Simulation summary

compound  space group  method  remark  E_form [eV atom⁻¹]
EuMnCoP₂  I4̄m2  DFT (r2SCAN)  doubtful: it relaxed to a cell whose proportions differ from the given one's by over 8%  -0.93